1. bond-breaking step RhCl3* → RhCl2* + chlorine adatom on rhodium (111) with a preadsorbed CO density of 9.9 nm⁻², 1.01 nm² cell: rev-vdW-DF2 d(Rh–Cl) at the transition state for the bond being cleaved 3.10 Å, TS imaginary mode frequency with a frozen slab (absolute value) 31 cm-1, q_Bader(ads) at the TS -0.13 e, ZPE correction to the forward barrier -0.03 eV